Calculated properties

Crystal, Space group, Method, Remark, Mean altermagnetic spin-splitting energy calculated with the HSE06 hybrid functional [eV]
K2FeF5, C2/m, a test of r2SCAN+U's magnetic order (no splitting calculated), -, 0.000
Mn2FeCl6, "P2_12_12, No. 18", a study of an altermagnet's splitting in HSE06 (with r2SCAN+U+rVV10's k-mesh correction), from a coarse k-mesh, 0.095
FeTaO4, P-421m, a test of r2SCAN+U's magnetic order (no splitting calculated), -, 0.000
Sr2CuO2(CO3), P-421m, a test of r2SCAN's magnetic order (no splitting calculated), -, 0.000
Mn2OF2, "I-42d, No. 122", a study of an altermagnet's splitting in HSE06 (with r2SCAN+U's k-mesh correction), -, 0.057
FeVO3F, "Cc, No. 9", a test of r2SCAN+U's magnetic order (no splitting calculated), -, 0.000
Mn4SnTe5, "C222_1, No. 20", a test of r2SCAN+rVV10's magnetic order (no splitting calculated), -, 0.000
TlCuF5, "C2/c, No. 15", a test of r2SCAN+rVV10's magnetic order (no splitting calculated), -, 0.000
Be2CoMnO4, Pc, a study of an altermagnet's splitting in HSE06 (with r2SCAN+U's k-mesh correction), -, 0.023
CrSbSe3, "Pnma, No. 62", a test of r2SCAN's magnetic order (no splitting calculated), -, 0.000
Cu2FeI4, "I-42m, No. 121", a test of r2SCAN+rVV10's magnetic order (no splitting calculated), -, 0.000
FeBrCl, "Pmn2_1, No. 31", a study of an altermagnet's splitting in HSE06 (with r2SCAN+U+rVV10's k-mesh correction), from a coarse k-mesh, 0.061
LiTi2Cl6, "C2, No. 5", a test of r2SCAN+U+rVV10's magnetic order (no splitting calculated), -, 0.000
FeVO4·H2O, C2/c, a study of an altermagnet's splitting in HSE06 (with r2SCAN+U's k-mesh correction), from a coarse k-mesh, 0.083
RbMn2I3Br2, "C2, No. 5", a study of an altermagnet's splitting in HSE06 (with r2SCAN's k-mesh correction), -, 0.038
AgBiF7, "Imma, No. 74", a study of an altermagnet's splitting in HSE06 (with r2SCAN+rVV10's k-mesh correction), -, 0.019
Ba2MnTiO6, "R-3m, No. 166", a test of r2SCAN+U's magnetic order (no splitting calculated), -, 0.000
V2F5, "C2, No. 5", a test of r2SCAN+U+rVV10's magnetic order (no splitting calculated), -, 0.000
LiMnO2, C2/c, a study of an altermagnet's splitting in HSE06 (with r2SCAN's k-mesh correction), from a coarse k-mesh, 0.155
CaMn2Cl6, Pnnm, a study of an altermagnet's splitting in HSE06 (with r2SCAN+U's k-mesh correction), -, 0.052
TlNiPO4, "Pna2_1, No. 33", a study of an altermagnet's splitting in HSE06 (with r2SCAN+U's k-mesh correction), from a coarse k-mesh, 0.010
NaBiTc2O6, "R32, No. 155", a study of an altermagnet's splitting in HSE06 (with r2SCAN's k-mesh correction), from a coarse k-mesh, 0.038
KIrF5, "C2/c, No. 15", a test of r2SCAN's magnetic order (no splitting calculated), -, 0.000
MnCN2, "Fdd2, No. 43", a study of an altermagnet's splitting in HSE06 (with r2SCAN's k-mesh correction), -, 0.185
MnBO3, "C2/c, No. 15", a test of r2SCAN+U's magnetic order (no splitting calculated), -, 0.000
Co2O(PO4), "P1, No. 1", a test of r2SCAN+U's magnetic order (no splitting calculated), -, 0.000
KMnH3, Cmcm, a test of r2SCAN's magnetic order (no splitting calculated), -, 0.000
ScWO4, Pnc2, a study of an altermagnet's splitting in HSE06 (with r2SCAN+U's k-mesh correction), from a coarse k-mesh, 0.061
V3O5, "Cmc2_1, No. 36", a test of r2SCAN+U's magnetic order (no splitting calculated), -, 0.000
FeVCl2F4, "P4_2nm, No. 102", a test of r2SCAN+U's magnetic order (no splitting calculated), -, 0.000
BaMoO3, "P4/mbm, No. 127", a test of r2SCAN+U's magnetic order (no splitting calculated), -, 0.000
CsVO2, "Pnma, No. 62", a test of r2SCAN+U's magnetic order (no splitting calculated), -, 0.000